Simulation summary

Tl2AgGaF6 (Fm-3m) | r²SCAN+rVV10 | formation energy -2.25 eV per atom